At the MS-B86bl level, CaAg4P2 in Cmmm shows a calculated bandgap of 0.0 eV.